Calculations on Mg2CdHgSe4 (I-4) with PET-OMAD-S (machine-learned potential) yield an incompressibility of 48 GPa. With GGA-PBEsol, we obtain for Mo3Nb2Ta (P4/mmm) an incompressibility of 238 GPa. Calculations on LaSiZn3 (Fmm2) with MACE-MPA-0 (machine-learned potential) yield an incompressibility of 75 GPa. With GGA-PBEsol, we obtain for AgBa2NRh (P4/mmm) an incompressibility of 63 GPa. Calculations on Au6CaLa5 (Immm) with GGA-PBEsol yield an incompressibility of 70 GPa. Calculations on K2AuBr4 (P4/mmm) with GGA-PBEsol yield an incompressibility of 13 GPa. Calculations on Co2Ni5Pd4 (C2/m) with MACE-MPA-0 (machine-learned potential) yield an incompressibility of 188 GPa. With GGA-PBEsol, we obtain for NbSbSi (P4/nmm) an incompressibility of 147 GPa. With GGA-PBEsol, we obtain for Hf2O8SnZr (P-42m) an incompressibility of 233 GPa. With PET-MAD-S 1.6 (machine-learned potential), we obtain for Sc3InCr2O12 (Amm2) an incompressibility of 153 GPa. With MACE-MPA-0 (machine-learned potential), we obtain for O8Pd3Zn2 (C2/m) an incompressibility of 122 GPa. Calculations on CrN4Ti3 (R-3m) with r²SCAN yield an incompressibility of 286 GPa.